Computed values

[PBEsol] Sc₂PdAg (P4/mmm, #123), neutral Sc-on-Ag antisite, 32-atom cell, from the pure elements: energy of formation = 1.24 eV
[PBEsol+SOC] CoCu (R-3m), (11-20) surface, 5.0 Å film: electron work function = 4.47 eV
[LDA] MgCd₂SSe₂ (P3m1, #156) (remark: doubtful: the gap is so narrow that the bands may be crossed or inverted): calculated minimum direct band gap = 0.693 eV
[r2SCAN] B20 NiSi, Hf replacing Ni, 1 in 16: lattice constant a = 4.527 angstrom, ⟨dNN⟩ (dopant site, 7-fold coordination) = 2.568 angstrom, relative change in volume per atom = 4.239 %
[r2SCAN] ZrIrCu(100) surface (Cmcm, #63), 4.2 Å film: density of states N(E) averaged over approximately EF ± 0.2 eV = 0.683 states/eV per atom
[HSE06+D3(BJ)] ordered InSe₀.₇₅S₀.₂₅ (P6₃mc, #186), Bi replacing Se (site 3 of 3), 1 in 18: substitution energy = 2.56 eV
[HSE06] Nb₂Cr₃Si (P6₃/mmc, #194), As replacing Si, 1 in 6: density of states N(E) averaged over approximately EF ± 0.4 eV = 0.337 states/eV per atom
[HSE06] Ti₃Ru₄Al, (100) slab, about 9 Å thick ({110} on the underlying cubic axes), with Ir for the outermost Al (remark: doubtful: this k-mesh is coarse for a metal): electron work function = 4.73 eV